Computed values

Crystal  Symmetry  System  Functional  Remark  Formation enthalpy [eV]
CaZn5O6  P3m1  neutral Zn vacancy (site 3 of 5), 36-atom cell, from the pure elements  r²SCAN+D3(BJ)-ATM  doubtful: it includes the strain energy of another functional's geometry  6.33
SnPt$_3$S$_2$Se$_6$  P3m1, #156  neutral V$_{S}$ center (next to 3 Sn), 36-atom simulation cell, with respect to the elemental phases  PBE+D3(BJ)  doubtful: it relaxed to a cell whose proportions differ from the given one's by over 8%  1.59
Y$_2$Ga$_2$AlInN$_6$  P1, #1  neutral V$_{Y}$ center (site 1 of 2), 36-atom simulation cell, with respect to the elemental phases  PET-OMat-S (machine-learned potential)  -  8.50
scheelite-type HfGeO$_4$  -  neutral V$_{O}$ center, 24-atom simulation cell, with respect to the elemental phases  DFT-PBEsol  doubtful: it includes the strain energy of another functional's geometry  4.22
TiPt$_7$Si$_8$  Pm, #6  neutral V$_{Si}$ center (site 2 of 8), 32-atom simulation cell, with respect to the elemental phases  DFT-r2SCAN  -  0.92
TaNb3N4  P-6m2  neutral H interstitial, 24-atom cell, from the pure elements  PET-OMat-S (machine-learned potential)  -  1.25
IrCuAl$_4$  I422, #97  neutral O$_{i}$ center, 24-atom simulation cell, with respect to the elemental phases  MACE-MPA-0 (machine-learned potential)  -  -4.27
HfZr2Ti2N5  Cm  neutral Zr vacancy (site 2 of 2), 30-atom cell, from the pure elements  PET-MAD-S 1.6 (machine-learned potential)  -  2.67